First-principles data

Ga$_4$Hg$_4$SSe$_7$ (P3m1, trigonal), at 2 GPa
functional: GGA-PBEsol
mean density of states in a window of roughly ±0.4 eV centred on E$_F$: 0.467 states/eV per atom

Fe (I4/mmm, tetragonal), -2% biaxial strain in the (100) plane
functional: GGA-PBE
mean density of states in a window of roughly ±0.4 eV centred on E$_F$: 1.286 states/eV per atom
maximum local spin moment: 1.429 μB
mean biaxial stress (tension positive): -10.65 GPa
experiment: unstrained Fe (fcc, Fm-3m): ordered moment = 0.7 μB (for Fe, metastable fcc phase)

C14 CrBe$_2$, -2.4% biaxial strain in the (10-10) plane, other dimensions held
functional: GGA-PBEsol
remark: doubtful
mean density of states in a window of roughly ±0.4 eV centred on E$_F$: 0.363 states/eV per atom

Ti3O5 (C2/m), -1% biaxial strain in the (100) plane
functional: GFN1-xTB (tight binding)
mean density of states in a window of roughly ±0.4 eV centred on E$_F$: 0.841 states/eV per atom
E$_{strain}$: 0.925 meV atom⁻¹
mean biaxial stress (tension positive): -2.236 GPa

Pd$_2$PtFe$_9$ (P4/mmm, tetragonal), +1% biaxial strain in the (001) plane
functional: vdW-DF-C09
mean density of states in a window of roughly ±0.4 eV centred on E$_F$: 1.120 states/eV per atom
spin polarization ratio near the Fermi energy: -50.20 %
maximum local spin moment: 2.713 μB

Ti$_5$Hf$_3$N$_8$ (Pmmm, orthorhombic), +1.6% uniaxial strain along [100], other dimensions held
functional: GGA-PBE
mean density of states in a window of roughly ±0.4 eV centred on E$_F$: 0.434 states/eV per atom
E$_{strain}$: 4.563 meV atom⁻¹
axial stress under uniaxial loading (tensile positive): 8.647 GPa

CuLi$_2$S$_2$ (P$\bar{4}$m2, tetragonal), P-4m2 order with 100% unlike pairs
functional: GGA-PBE
mean density of states in a window of roughly ±0.4 eV centred on E$_F$: 0.605 states/eV per atom
energy relative to the P$\bar{4}$m2 ordering with 67% unlike pairs: 46.49 meV atom⁻¹

In$_6$La (P4/nbm, tetragonal)
functional: WC
mean density of states in a window of roughly ±0.4 eV centred on E$_F$: 0.268 states/eV per atom

SnHfZr$_2$Te$_8$ (P2/m, monoclinic)
functional: WC
mean density of states in a window of roughly ±0.4 eV centred on E$_F$: 0.425 states/eV per atom

HfZr2VTe8 (P3m1)
functional: DFT-LDA
mean density of states in a window of roughly ±0.4 eV centred on E$_F$: 0.469 states/eV per atom
spin polarization ratio near the Fermi energy: 33.60 %
maximum local spin moment: 1.514 μB

Pt2S2SeTe (P3m1)
functional: r²SCAN
mean density of states in a window of roughly ±0.4 eV centred on E$_F$: 0.520 states/eV per atom

MoTa$_5$C$_3$N$_3$ (P3m1, trigonal)
functional: TPSS
mean density of states in a window of roughly ±0.4 eV centred on E$_F$: 0.344 states/eV per atom

WSeO$_6$ (Pmma, orthorhombic), on the lattice of WMoO6
functional: GGA-PBE
remark: doubtful
mean density of states in a window of roughly ±0.4 eV centred on E$_F$: 0.476 states/eV per atom

AgNi$_3$Li$_3$O$_8$ (R$\bar{3}$m, rhombohedral), at 15 GPa
functional: LDA (VWN)
mean density of states in a window of roughly ±0.4 eV centred on E$_F$: 0.552 states/eV per atom
spin polarization ratio near the Fermi energy: 45.26 %
maximum local spin moment: 0.561 μB

Ti$_2$WTa$_4$C$_7$ (Cm, monoclinic)
functional: r2SCAN+rVV10
mean density of states in a window of roughly ±0.4 eV centred on E$_F$: 0.298 states/eV per atom

TiZrSi$_2$ (Pmc2$_1$, orthorhombic)
functional: r²SCAN
mean density of states in a window of roughly ±0.4 eV centred on E$_F$: 0.355 states/eV per atom